Computed values

CsAsH4 [C2, #5]; RPA@r²SCAN (remark: doubtful: it includes the strain energy of another functional's geometry); heat of formation 0.01 eV per atom
CdScCsCl6 [P312, #149]; AM05; calculated band gap E_g 3.61 eV
AuAgIn2 [P3m1]; DFT-PBEsol (remark: doubtful: the cell's symmetry or starting geometry may have kept it from a lower structure); V/N 20.7 Å³ per atom
ScRbS2 [P6_3/mmc, #194]; LMBJ; effective mass of electrons 0.96 m0
ordered Hf1.5Ti0.5Fe [Amm2, #38]; DFT-PBEsol; DOS within ~0.2 eV of E_F 1.193 states/eV per atom; spin polarization near the Fermi level -7.50 %; maximum local spin moment 0.380 μB
Pt4Te [P-42_1c, #114]; DFT-r2SCAN (remark: doubtful: the average over energy may be far from the value at the Fermi level itself, and can even change the other way); DOS within ~0.2 eV of E_F 0.496 states/eV per atom
Al2Pt2La [P4/nmm, #129]; SevenNet-0 (machine-learned potential); incompressibility 101 GPa
TaAlN2O [P4mm, #99], 10 GPa; DFT-r2SCAN (remark: doubtful); hole eff. mass (directional harmonic avg.) 1.141 m0